First-principles data

crystal  space group  case  theory  result
BaSrAu4  P6/mmm  neutral Sr monovacancy (V_Sr), 24-atom cell, μi = μi(pure element)  r2SCAN+D4  formation enthalpy 3.48 eV
ZrNb2N(100)  P4/nmm  thickness t = 9.8 Å  DFT (PBEsol)  γ_surf 2.55 J/m²
Cd2HgZn3Se6  Cm  neutral Se monovacancy (V_Se) (next to 2 Cd and 2 Zn), calculated in a cell of 36 atoms  HSE06 hybrid DFT  calculated largest spacing between adjacent energy levels near the Fermi level 1.644 eV; calculated E_gap (HOMO-LUMO) 1.644 eV
InGa2Al4P7  Imm2  neutral Ga monovacancy (V_Ga) (site 1 of 2), 28-atom cell, μi = μi(pure element)  r2SCAN+rVV10  formation enthalpy 3.65 eV
Ni3Cu  C2/m  Cd substituting for Cu, 1 in 9  r2SCAN meta-GGA  energy of substitution 0.71 eV
HfTi2NbN4  P4mm  -  v2-sregTM  electronic DOS in a window of about ±0.4 eV centered on the Fermi energy 0.402 states/eV per atom
W3MoC4(11-20)  P-6m2  thickness t = 5.8 Å  r2SCAN meta-GGA  γ_surf 3.90 J/m²
ZrTiPd2Cu2Al2  P-4m2  V substituting for Ti, 1 in 4  r2SCAN+SOC  electronic DOS in a window of about ±0.4 eV centered on the Fermi energy 0.400 states/eV per atom
Pt2Te(11-20)  P6_3/mmc  thickness t = 7.8 Å  HSE06 hybrid DFT  calculated bandgap 0.00 eV
MgCu4Bi  F-43m  substitutional Mn impurity at the Cu site (Mn_Cu), 1 out of 16  PET-OMat-S (machine-learned potential)  energy of substitution 0.64 eV
Cs6TaNbPo8  P-43m  -  r2SCAN meta-GGA  density 5.505 g/cm3; mean nearest-neighbour (NN) spacing 3.132 Å; cell length a 9.388 Å; mean bond length at the Ta site for 4-fold coordination 2.709 Å; mean bond length at the Nb site for 4-fold coordination 2.714 Å
Sc4FeBi(001)  C2/c  thickness t = 10.3 Å  r2SCAN meta-GGA  electronic DOS in a window of about ±0.2 eV centered on the Fermi energy 0.886 states/eV per atom